Calculations on V₃Mo₃Ni₂ (space group R32, #155) with PBEsol+DMFT yield a largest local d moment surviving at long times in the paramagnet of 0.379 μB, an instantaneous d-shell moment (maximum over sites) of 1.881 μB and a quasiparticle mass enhancement of 1.369.
Calculations on FeB (space group Cmcm, #63) (under +2.25% shear between [100] and [001]) with PBEsol+DMFT yield a largest local d moment surviving at long times in the paramagnet of 0.980 μB, an instantaneous d-shell moment (maximum over sites) of 1.925 μB and a quasiparticle mass enhancement of 2.742.
With PBEsol+DMFT, we obtain for NbIn3 (space group Fmmm) a largest local d moment surviving at long times in the paramagnet of 0.113 μB, an instantaneous d-shell moment (maximum over sites) of 1.770 μB and a quasiparticle mass enhancement of 1.135.
Calculations on LaCo₃Al₂ (space group P6/mmm, #191) with PBEsol+DMFT yield a largest local d moment surviving at long times in the paramagnet of 0.354 μB, an instantaneous d-shell moment (maximum over sites) of 1.427 μB and a quasiparticle mass enhancement of 1.664.
Calculations on HfZr2MoN4 (space group P-6m2) with PBEsol+DMFT yield a largest local d moment surviving at long times in the paramagnet of 0.169 μB, an instantaneous d-shell moment (maximum over sites) of 1.683 μB and a quasiparticle mass enhancement of 1.072.
Calculations on VW2 (space group C2/m) with PBEsol+DMFT yield a largest local d moment surviving at long times in the paramagnet of 0.116 μB, an instantaneous d-shell moment (maximum over sites) of 1.799 μB and a quasiparticle mass enhancement of 1.105.
With PBEsol+DMFT, we obtain for Ti3FeIrGa3 (space group P-6) a largest local d moment surviving at long times in the paramagnet of 0.139 μB, an instantaneous d-shell moment (maximum over sites) of 1.707 μB and a quasiparticle mass enhancement of 1.139.
Calculations on CuAu-I-type IrMn (under +1.8% shear between [110] and [001]) with PBEsol+DMFT yield a largest local d moment surviving at long times in the paramagnet of 3.052 μB and an instantaneous d-shell moment (maximum over sites) of 3.347 μB.
Calculations on CaVBr₅Cl (space group P1, #1) with PBEsol+DMFT yield a largest local d moment surviving at long times in the paramagnet of 1.127 μB and an instantaneous d-shell moment (maximum over sites) of 1.756 μB.
With PBEsol+DMFT, we obtain for VNb (space group P4/nmm) a largest local d moment surviving at long times in the paramagnet of 0.405 μB, an instantaneous d-shell moment (maximum over sites) of 1.926 μB and a quasiparticle mass enhancement of 1.295.
With PBEsol+DMFT, we obtain for GdFe₂Si₂ (space group I4/mmm, #139) a largest local d moment surviving at long times in the paramagnet of 0.341 μB, an instantaneous d-shell moment (maximum over sites) of 1.713 μB and a quasiparticle mass enhancement of 1.413.
Calculations on L10 CoFe with PBEsol+DMFT yield a largest local d moment surviving at long times in the paramagnet of 1.691 μB, an instantaneous d-shell moment (maximum over sites) of 2.343 μB and a quasiparticle mass enhancement of 3.264.
With PBEsol+DMFT, we obtain for Cd₂MnI₅Cl (space group Cm, #8) (-3% strain applied along the [100] axis) a largest local d moment surviving at long times in the paramagnet of 4.868 μB and an instantaneous d-shell moment (maximum over sites) of 4.881 μB.
With PBEsol+DMFT, we obtain for LaFeCo₂ (space group C2/m, #12) a largest local d moment surviving at long times in the paramagnet of 1.915 μB and an instantaneous d-shell moment (maximum over sites) of 2.417 μB.
With PBEsol+DMFT, we obtain for Mn₄HgSeTe₄ (space group I4̄, #82) (keeping the Cd₄HgSeTe₄ lattice) a largest local d moment surviving at long times in the paramagnet of 4.849 μB and an instantaneous d-shell moment (maximum over sites) of 4.865 μB.
Calculations on Ta₂NbSi₂ (space group P4/mbm, #127) with PBEsol+DMFT yield a largest local d moment surviving at long times in the paramagnet of 0.106 μB, an instantaneous d-shell moment (maximum over sites) of 1.717 μB and a quasiparticle mass enhancement of 1.047.
With PBEsol+DMFT, we obtain for LiRhIn₂ (space group Fm3̄m, #225) a largest local d moment surviving at long times in the paramagnet of 0.029 μB, an instantaneous d-shell moment (maximum over sites) of 1.103 μB and a quasiparticle mass enhancement of 1.055.
Calculations on MgPd₅ (space group Cmmm, #65) (external pressure of 4.5 GPa) with PBEsol+DMFT yield a largest local d moment surviving at long times in the paramagnet of 0.062 μB, an instantaneous d-shell moment (maximum over sites) of 0.632 μB and a quasiparticle mass enhancement of 1.101.
Calculations on ScRhGe (space group P6̄2m, #189) with PBEsol+DMFT yield a largest local d moment surviving at long times in the paramagnet of 0.025 μB, an instantaneous d-shell moment (maximum over sites) of 1.204 μB and a quasiparticle mass enhancement of 1.055.
With PBEsol+DMFT, we obtain for Co2Ge2STe3 (space group R3m) a largest local d moment surviving at long times in the paramagnet of 0.409 μB, an instantaneous d-shell moment (maximum over sites) of 1.449 μB and a quasiparticle mass enhancement of 1.408.
With PBEsol+DMFT, we obtain for Hf₂Mo (space group Cmcm, #63) (-1% strain applied along the [010] axis) a largest local d moment surviving at long times in the paramagnet of 0.162 μB, an instantaneous d-shell moment (maximum over sites) of 1.720 μB and a quasiparticle mass enhancement of 1.060.
With PBEsol+DMFT, we obtain for HfMoN₂ (space group P6̄m2, #187) a largest local d moment surviving at long times in the paramagnet of 0.200 μB, an instantaneous d-shell moment (maximum over sites) of 1.715 μB and a quasiparticle mass enhancement of 1.194.
Calculations on TaMoCN (space group R3m, #160) (keeping the TaNbCN lattice) with PBEsol+DMFT yield a largest local d moment surviving at long times in the paramagnet of 0.125 μB, an instantaneous d-shell moment (maximum over sites) of 1.740 μB and a quasiparticle mass enhancement of 1.123.
Calculations on Zr₂Ti₃Al (space group R3̄m, #166) with PBEsol+DMFT yield a largest local d moment surviving at long times in the paramagnet of 0.322 μB, an instantaneous d-shell moment (maximum over sites) of 1.690 μB and a quasiparticle mass enhancement of 1.181.